## RuIn3 (P42/mnm), -1.5% uniaxial strain along [110]
PBE results
V/N: 23.0 Å³/atom

## NaScVO4 (No. 26)
PBE+U results
formation energy per atom: -2.93 eV per atom

## ordered Zr0.5Ti0.5SnS4 (No. 12), biaxial ε∥ = -1.2%, (001) plane
r2SCAN results
V/N: 22.5 Å³/atom

## ordered MoS1.5Se0.5 (No. 164), P-3m1 ordering, 20% unlike pairs
LDA results
remark: doubtful: it includes the strain energy of another functional's geometry
energy difference ΔE with respect to the P3m1 ordered configuration: 0.768 meV per atom

## InGaZnO4 (R3m), +1% uniaxial strain along [11-20]
PBEsol results
calculated band-gap energy: 1.01 eV
observed: unstrained InGaZnO4 (R-3m): band gap 3.5 eV (single crystal)

## YAl2BN4 (Cm), at 6 GPa
PBEsol results
unit-cell edge length a: 10.90 Å
unit cell dimension b: 2.939 Å
unit-cell edge length c: 4.727 Å
density: 4.611 g/cm³
mean nearest-neighbor separation: 1.792 Å

## FeTaS4 (No. 187), biaxial ε∥ = -3%, (0001) plane
PBE+D3(BJ) results
V/N: 16.5 Å³/atom

## Ba2MnO3F (No. 129)
r2SCAN results
largest local magnetic moment (spin contribution): 3.730 μ_B

## GeSiAs2O (No. 9)
HSE06 results
calculated lowest direct bandgap: 1.698 eV

## CoNi2B3 (No. 63)
MACE-MPA-0 (machine-learned potential) results
frequency of the lowest Γ-point optical mode (negative values denote imaginary frequencies): 129.6 cm-1

## Fe3RhN (Pm-3m), +1.6% biaxial strain in the (111) plane
LDA results
density of states N(E) averaged over approximately EF ± 0.2 eV: 1.220 states/eV per atom
spin polarization near EF: -6.45 %
largest local magnetic moment (spin contribution): 1.960 μ_B
E_strain: 4.679 meV per atom
mean biaxial stress (tension positive): 5.146 GPa

## Sb2SeTe2, 2D slab, +1.5% uniaxial strain along the shortest lattice vector, other dimensions fixed
PBEsol results
remark: doubtful
hole effective mass (harmonic mean over directions): 0.647 m0

## Ba3CdP2O (No. 123)
SevenNet-l3i5 (machine-learned potential) results
frequency of the lowest Γ-point optical mode (negative values denote imaginary frequencies): -113.0 cm-1

## Sc2Tl (No. 194)
PBE results
V/N: 23.4 Å³/atom

## PtNi2 (No. 139)
PBEsol results
remark: without LO-TO splitting
maximum zone-center phonon frequency (no LO-TO splitting): 264 cm-1

## HfSiS (No. 129)
PBE results
remark: without LO-TO splitting
maximum zone-center phonon frequency (no LO-TO splitting): 350 cm-1